First-principles data

compound; case; theory; remark; result
InMe3 adsorbed on α-cristobalite SiO2(101) with 2.4 OSiMe3 and 2.4 OH per nm²; molecularly adsorbed at 0.61 per nm²; r²SCAN+rVV10; "distant slab atoms move, so it may depend on the cell's size; one of several forms of this termination"; "net Bader charge of the adsorbate 0.01 e; ΔE_vac on adsorption 0.24 eV"
Rh(111) surface reaction C2(ad) → 2 C(ad); -; rev-vdW-DF2; not checked against measurements; ΔE of reaction with adsorbates at infinite separation -0.73 eV
CH₂CH₂OH on F-precovered Mo(110) (10.7 F/nm²); A = 1.12 nm²; rev-vdW-DF2; the layer has a lower arrangement that the search missed; "nearest-neighbour C_ads–Mo_surf distance 2.33 Å; nearest-neighbour O_ads–Mo_surf distance 2.17 Å; longest intra-adsorbate C-H bond length 1.11 Å; internal C-C bond length of the adsorbate 1.52 Å; d(C–O) in the adsorbate 1.47 Å; d(O–H) in the adsorbate 0.99 Å"
gas-phase elimination of atomic fluorine from HfFCl⁺ yielding HfCl⁺; -; ωB97M-V//ωB97X-D3(BJ); "not checked against measurements; spin-contaminated"; fragmentation energy at 0 K 6.14 eV
gas-phase dissociative ionization e⁻ + SiEtCl → SiEt⁺ + Cl + 2 e⁻; -; PBE0-D3(BJ)//ωB97X-D3(BJ); not checked against measurements; thermodynamic threshold energy at 0 K 11.30 eV
amorphous Si3N4 with 4.3 F and 4.3 NH per nm²; "surface Si atom (bonded to F and 3 N; 1.5 Å below the surface's top heavy atom; one of 4 alike)"; r²SCAN ΔSCF on r²SCAN+rVV10 geometries; "its lab check passed, but had no case like this; one small patch, and a learned potential made the glass; the surface is metastable, as it has a lower form"; "Si 2p3/2 core-electron binding energy (CEBE) relative to vacuum after calibration to a single measured line 107.99 eV; Si 2p3/2 core-level shift with respect to the substrate line 0.98 eV; Si 2p3/2 XPS shift due to initial-state effects, measured from the substrate's own peak 0.61 eV; final-state contribution to the Si 2p3/2 core-level shift relative to the substrate peak 0.37 eV"
H atom transfer from adsorbed SiHOH to the Si-terminated Mo₃Si(110) surface, leaving SiOH*; -; harmonic transition-state theory on rev-vdW-DF2; this method missed its lab check on barriers; "lg(k_fwd/s⁻¹) at 200 °C 10.2; lg(k_fwd/s⁻¹) at 300 °C 10.7; lg(k_fwd/s⁻¹) at 400 °C 11.1"
amorphous InGaZnO4 (cooled at 3 K/ps); "O atom (bonded to 1 In, 1 Ga and 1 Zn; 2.73 Å from the defect) at an O vacancy (charge +2; the missing O was bonded to 1 In, 1 Ga and 2 Zn; nearest metals Zn at 1.8 Å, Zn at 1.8 Å, Ga at 2.7 Å, In at 3.0 Å and Zn at 3.0 Å)"; LAK on r²SCAN geometries; "such values missed their lab check; a learned potential made the glass; includes a lasting rearrangement of the glass; the sign means little, as η is near 1"; ¹⁷O quadrupole coupling C_Q (eQV_zz/h) -4.53 MHz